Q: What does LAK on r2SCAN geometries give for a Ga atom (bonded to 4 O; 2.50 Å from the defect) at interstitial H (charge -1; as a hydroxyl; nearest metals Ga at 2.4 Å, Ga at 2.5 Å, Zn at 2.5 Å, Ga at 2.6 Å and In at 2.7 Å) in a-InGaZnO4 (cooling rate 3 K/ps) (remark: such values missed their lab check; a learned potential made the glass; metals trap two of the electrons, and in HSE06 such forms are almost never as stable as charge +1; includes a lasting rearrangement of the glass)?
A: The NQCC C_Q for Ga-71 is -8.2 MHz.

Q: What does RPBE give for Ir_6 on clean W-terminated WC(0001) (unreacted with the surface) (remark: the same calculation in r2SCAN+rVV10 missed its lab check; a larger cell may hold a lower, longer shape)?
A: The energy of the heaped or upright form less the flat-lying form is 2.34 eV.

Task: estimate the r²SCAN result for ZnO (zinc oxide) (P63mc, hexagonal) (wurtzite, uniaxial tension along [2-1-10], all other stress components relaxed).
Answer: strain energy at 1% tensile strain 0.5 meV atom⁻¹, strain energy at 2.5% tensile strain 2.8 meV atom⁻¹, strain energy at 5% tensile strain 10.6 meV atom⁻¹, strain energy at 7.5% tensile strain 23.1 meV atom⁻¹, strain energy at 10% tensile strain 39.8 meV atom⁻¹ and strain energy at 12.5% tensile strain 60.1 meV atom⁻¹

Q: What does LDA give for rutile-type TiO2 with 1 Sn substituted for Ti per 8 formula units (P1 film, (101) orientation, epitaxially clamped to SnO2, axes of the rutile aristotype) (remark: not checked against measurements; for one orientation of the dopants; the cell is polar, so this may be a frozen ferroelectric's response; undoped rutile TiO2 comes out much too soft; includes local shifts around the defects)?
A: The P_ionic from formal oxidation states is 5.5 μC cm⁻².

Task: estimate the r²SCAN result for (111) cleavage through a layer of substitutional Pt on Al sites in Al (aluminum) (Fm-3m, cubic) (Γ_Pt = 3.63 nm⁻² (1 per 4 primitive 2D cells), cell charge q = 0, cut between atomic planes spaced by 2.30 Å, post-cleavage state with Pt on the geometry-optimized surface).
Answer: Bader charge on Pt -2.77 e, d_min(Pt-Al) 2.584 Å and z(Pt) − z(topmost host atom) -0.29 Å

Task: estimate the ωB97M-V//r2SCAN+rVV10 result for trifluoroacetylacetone (enol) adsorbed on β-Si3N4(0001) with 6.0 NH2 and 6.0 NH per nm² (adsorbed without dissociation, 0.67/nm²) (remark: not checked against measurements; at best metastable, as a reacted form is lower in r2SCAN+rVV10).
Answer: adsorption energy, negative when adsorption is favourable -0.60 eV

Task: estimate the LAK on r2SCAN geometries result for an In atom (bonded to 6 O; 3.87 Å from the defect) at interstitial H (charge +1; as a hydroxyl; nearest metals Zn at 2.3 Å, Ga at 2.4 Å, Zn at 2.7 Å, In at 2.8 Å and Ga at 2.9 Å) in non-crystalline In–Ga–Zn oxide with [In]:[Ga]:[Zn] = 3:1:2 (remark: such values missed their lab check, which had only other elements; a learned potential made the glass).
Answer: nuclear quadrupole interaction constant C_Q(¹¹⁵In) -224 MHz

Q: What does B2GP-PLYP-D3(BJ)//ωB97X-D3(BJ) give for the RhCl(OH) + Cl⁻ channel of DEA to gaseous RhCl2(OH) (remark: not checked against measurements; a ground state's spin is unsure)?
A: The thermodynamic threshold (T = 0 K) is -1.06 eV.